[DFT (r2SCAN)] BiPt2O6 (space group P-31m): number of 2p electrons per oxygen atom in filled states = 4.9, occupied O 2p band center relative to the Fermi level = -3.89 eV
[r2SCAN+U] Bi₃WO₇ (space group C2, No. 5): number of 6s electrons per bismuth atom in filled states = 1.8, centre of gravity of the occupied Bi 6s states with respect to the top of the valence band = -9.50 eV, number of 6p electrons per bismuth atom in filled states = 1.3, centre of gravity of the occupied Bi 6p states with respect to the top of the valence band = -5.06 eV, number of 5d electrons per tungsten atom in filled states = 3.3, centre of gravity of the occupied W 5d states with respect to the top of the valence band = -4.99 eV
[r2SCAN+U] MnVSbO₆ (space group Pbcn, No. 60): number of 3d electrons per manganese atom in filled states = 5.1, centre of gravity of the occupied Mn 3d states with respect to the top of the valence band = -2.67 eV, number of 3d electrons per vanadium atom in filled states = 2.9, centre of gravity of the occupied V 3d states with respect to the top of the valence band = -4.58 eV, number of 5s electrons per antimony atom in filled states = 0.7, centre of gravity of the occupied Sb 5s states with respect to the top of the valence band = -9.67 eV
[DFT (r2SCAN)] LaMnGa₄ (space group Cmcm, No. 63): number of 5d electrons per lanthanum atom in filled states = 2.4, occupied La 5d band center relative to the Fermi level = -2.60 eV, number of 4f electrons per lanthanum atom in filled states = 0.2, occupied La 4f band center relative to the Fermi level = -1.43 eV, number of 3d electrons per manganese atom in filled states = 5.6, occupied Mn 3d band center relative to the Fermi level = -2.90 eV
[DFT (r2SCAN)] LaNiRhSnAs (space group P4/nmm, No. 129): number of 4d electrons per rhodium atom in filled states = 8.5, occupied Rh 4d band center relative to the Fermi level = -2.48 eV, number of 5s electrons per tin atom in filled states = 1.3, occupied Sn 5s band center relative to the Fermi level = -8.04 eV, number of 5p electrons per tin atom in filled states = 2.6, occupied Sn 5p band center relative to the Fermi level = -3.47 eV
[r2SCAN+rVV10] SbP₂O₆F₂ (space group P3̄, No. 147): number of 5s electrons per antimony atom in filled states = 1.3, centre of gravity of the occupied Sb 5s states with respect to the top of the valence band = -7.71 eV, number of 5p electrons per antimony atom in filled states = 1.2, centre of gravity of the occupied Sb 5p states with respect to the top of the valence band = -8.05 eV, number of 3p electrons per phosphorus atom in filled states = 1.0, centre of gravity of the occupied P 3p states with respect to the top of the valence band = -7.54 eV
[DFT (r2SCAN)] Tl₃ScF₆ (space group Fm3̄m, No. 225): number of 2p electrons per fluorine atom in filled states = 5.6, centre of gravity of the occupied F 2p states with respect to the top of the valence band = -3.19 eV
[DFT (r2SCAN)] Sr₂Mg₅Zn₁₂ (space group R3̄m, No. 166): number of 3d electrons per zinc atom in filled states = 10, occupied Zn 3d band center relative to the Fermi level = -7.44 eV
[r2SCAN+rVV10] K₂UPuSe₄ (space group P2/m, No. 10): number of 3p electrons per potassium atom in filled states = 6.0, occupied K 3p band center relative to the Fermi level = -14.97 eV, number of 6d electrons per uranium atom in filled states = 2.0, number of 5f electrons per uranium atom in filled states = 3.1, occupied U 5f band center relative to the Fermi level = -0.67 eV, number of 6d electrons per plutonium atom in filled states = 1.9
[r2SCAN+U] ZnMnSnO₄ (space group P4₁22, No. 91): number of 3d electrons per zinc atom in filled states = 9.9, centre of gravity of the occupied Zn 3d states with respect to the top of the valence band = -5.57 eV, number of 3d electrons per manganese atom in filled states = 5.2, centre of gravity of the occupied Mn 3d states with respect to the top of the valence band = -2.33 eV, number of 5s electrons per tin atom in filled states = 0.6, centre of gravity of the occupied Sn 5s states with respect to the top of the valence band = -7.75 eV
[DFT (r2SCAN)] Y₂Ni₃RhGa₄ (space group P4̄m2, No. 115): number of 4s electrons per gallium atom in filled states = 1.2, occupied Ga 4s band center relative to the Fermi level = -6.87 eV, number of 4p electrons per gallium atom in filled states = 2.4, occupied Ga 4p band center relative to the Fermi level = -2.99 eV
[DFT (r2SCAN)] Zr2(PO4)3 (space group R-3c): number of 4d electrons per zirconium atom in filled states = 1.7, occupied Zr 4d band center relative to the Fermi level = -3.85 eV, number of 3p electrons per phosphorus atom in filled states = 1.0, occupied P 3p band center relative to the Fermi level = -4.93 eV, number of 2p electrons per oxygen atom in filled states = 4.9, occupied O 2p band center relative to the Fermi level = -2.65 eV
[r2SCAN+rVV10] C₂₂H₂₄Cl₂Cu₂F₂N₄O₁₂ (space group P1̄, No. 2): number of 2p electrons per nitrogen atom in filled states = 3.5, centre of gravity of the occupied N 2p states with respect to the top of the valence band = -5.24 eV, number of 1s electrons per hydrogen atom in filled states = 0.6, centre of gravity of the occupied H 1s states with respect to the top of the valence band = -5.91 eV, number of 3d electrons per copper atom in filled states = 9.3, centre of gravity of the occupied Cu 3d states with respect to the top of the valence band = -2.51 eV
[DFT (r2SCAN)] TaNb₂Pt₃ (space group Pmma, No. 51): number of 5d electrons per tantalum atom in filled states = 3.9, occupied Ta 5d band center relative to the Fermi level = -2.93 eV, number of 4d electrons per niobium atom in filled states = 4.3, occupied Nb 4d band center relative to the Fermi level = -2.62 eV, number of 5d electrons per platinum atom in filled states = 8.8, occupied Pt 5d band center relative to the Fermi level = -4.30 eV
[DFT (r2SCAN)] Zr₅Au₃ (space group P4/mmm, No. 123): number of 4d electrons per zirconium atom in filled states = 3.1, occupied Zr 4d band center relative to the Fermi level = -1.80 eV, number of 5d electrons per gold atom in filled states = 9.5, occupied Au 5d band center relative to the Fermi level = -5.29 eV
[DFT (r2SCAN)] La5Co2Al2 (space group Pbam): number of 5d electrons per lanthanum atom in filled states = 2.4, occupied La 5d band center relative to the Fermi level = -1.60 eV, number of 4f electrons per lanthanum atom in filled states = 0.2, occupied La 4f band center relative to the Fermi level = -1.18 eV, number of 3d electrons per cobalt atom in filled states = 7.9, occupied Co 3d band center relative to the Fermi level = -1.59 eV
[DFT (r2SCAN)] Ca4Ce3NpN8 (space group R-3m): number of 5f electrons per neptunium atom in filled states = 3.8, centre of gravity of the occupied Np 5f states with respect to the top of the valence band = -0.72 eV, number of 2p electrons per nitrogen atom in filled states = 4.2, centre of gravity of the occupied N 2p states with respect to the top of the valence band = -2.16 eV
[DFT (r2SCAN)] PdCu₂Ag (space group Cmmm, No. 65): number of 4d electrons per palladium atom in filled states = 9.5, occupied Pd 4d band center relative to the Fermi level = -2.73 eV, number of 3d electrons per copper atom in filled states = 9.8, occupied Cu 3d band center relative to the Fermi level = -2.35 eV, number of 4d electrons per silver atom in filled states = 9.8, occupied Ag 4d band center relative to the Fermi level = -5.15 eV
[DFT (r2SCAN)] ScZr₃Pd₁₂ (space group P4/mmm, No. 123): number of 3d electrons per scandium atom in filled states = 1.7, occupied Sc 3d band center relative to the Fermi level = -2.85 eV, number of 4d electrons per zirconium atom in filled states = 2.8, occupied Zr 4d band center relative to the Fermi level = -3.42 eV, number of 4d electrons per palladium atom in filled states = 9.3, occupied Pd 4d band center relative to the Fermi level = -3.39 eV
[r2SCAN+rVV10] Cs₂Au₂GeS₄ (space group Fddd, No. 70): number of 5p electrons per cesium atom in filled states = 6.0, centre of gravity of the occupied Cs 5p states with respect to the top of the valence band = -7.56 eV, number of 5d electrons per gold atom in filled states = 9.6, centre of gravity of the occupied Au 5d states with respect to the top of the valence band = -2.63 eV, number of 4s electrons per germanium atom in filled states = 1.2, centre of gravity of the occupied Ge 4s states with respect to the top of the valence band = -9.57 eV
[DFT (r2SCAN)] Sc₆C₂O₂N (space group C2/m, No. 12): number of 3d electrons per scandium atom in filled states = 1.6, occupied Sc 3d band center relative to the Fermi level = -3.06 eV, number of 2p electrons per carbon atom in filled states = 3.5, occupied C 2p band center relative to the Fermi level = -2.46 eV, number of 2p electrons per oxygen atom in filled states = 5.0, occupied O 2p band center relative to the Fermi level = -6.01 eV
[r2SCAN+rVV10] BiTiO3Cl (space group C2/m): number of 6s electrons per bismuth atom in filled states = 1.8, centre of gravity of the occupied Bi 6s states with respect to the top of the valence band = -7.96 eV, number of 6p electrons per bismuth atom in filled states = 1.3, centre of gravity of the occupied Bi 6p states with respect to the top of the valence band = -3.57 eV, number of 3d electrons per titanium atom in filled states = 1.9, centre of gravity of the occupied Ti 3d states with respect to the top of the valence band = -3.40 eV
[r2SCAN+rVV10] Ce₄C₂IBr₄ (space group C2/m, No. 12): number of 5p electrons per iodine atom in filled states = 5.2, occupied I 5p band center relative to the Fermi level = -4.41 eV, number of 4p electrons per bromine atom in filled states = 5.3, occupied Br 4p band center relative to the Fermi level = -5.18 eV
[r2SCAN+rVV10] C₃₆H₂₈N₂NiO₂ (space group P1̄, No. 2): number of 2p electrons per carbon atom in filled states = 2.8, centre of gravity of the occupied C 2p states with respect to the top of the valence band = -5.57 eV, number of 2p electrons per oxygen atom in filled states = 4.7, centre of gravity of the occupied O 2p states with respect to the top of the valence band = -5.01 eV